{"formula": "alpha-WCl6", "case": "at 1.5 GPa", "xc": "HLE17", "remark": "doubtful", "average electron effective mass [mₑ]": 1.42}